First-principles data

crystal  symmetry  case  method  result
Y4ZrAl5  P4/mmm  -  AM05  density of states within about 0.2 eV of the Fermi level 0.580 states/eV per atom
LaPtZnAl2  I4mm  using the SrPtZnAl2 cell parameters  DFT (PBEsol)  density of states within about 0.2 eV of the Fermi level 0.602 states/eV per atom; Drude plasma energy (mean over directions) 4.580 eV; Drude plasma energy (in the basal plane) 4.908 eV; Drude plasma energy (along c) 3.843 eV; resistivity times mean free path, ρλ (mean over directions) 13.54 10⁻¹⁶ Ω m²; resistivity times mean free path, ρλ (in the basal plane) 11.58 10⁻¹⁶ Ω m²
Cu2HgSnS2Te2  Fmm2  -  r2SCAN meta-GGA  density of states within about 0.2 eV of the Fermi level 0.085 states/eV per atom
ScInSb2Te6  R3m  -  optB86b-vdW  density of states within about 0.2 eV of the Fermi level 0.224 states/eV per atom
Sc2Au3In2  R-3m  -  DFT-LDA  density of states within about 0.2 eV of the Fermi level 0.553 states/eV per atom
RuO2  P42/mnm  +3% biaxial strain in the (110) plane, other dimensions held  r2SCAN meta-GGA  density of states within about 0.2 eV of the Fermi level 0.539 states/eV per atom; energy relative to the unstrained cell 40.78 meV/atom; mean in-plane stress, positive in tension 19.37 GPa
YScSi  P4/nmm  -  SCAN  density of states within about 0.2 eV of the Fermi level 0.766 states/eV per atom
Ni4HgSb  C2/m  -  DFT (PBEsol)  density of states within about 0.2 eV of the Fermi level 0.718 states/eV per atom; shear modulus (Hill average) 28.47 GPa; Young's modulus (Hill average) 80.86 GPa; Poisson's ratio (Hill average) 0.420; longitudinal speed of sound in a polycrystal 4.234 km/s; transverse speed of sound in a polycrystal 1.574 km/s
TaZn5  P-62m  using the TaAu5 cell parameters  r2SCAN+SOC  density of states within about 0.2 eV of the Fermi level 0.786 states/eV per atom
Mo2Cu  I4/mmm  using the Mo2Al cell parameters  r2SCAN-L  density of states within about 0.2 eV of the Fermi level 1.016 states/eV per atom; mean Fermi velocity 3.092 10⁵ m/s
TiAl2  Cmmm  +4.5% shear strain between [100] and [001]  HSE06 hybrid DFT  density of states within about 0.2 eV of the Fermi level 0.291 states/eV per atom; energy relative to the unstrained cell 10.03 meV/atom; shear stress 4.597 GPa
Sc2AgAl  Cmcm  -  r2SCAN meta-GGA  density of states within about 0.2 eV of the Fermi level 0.636 states/eV per atom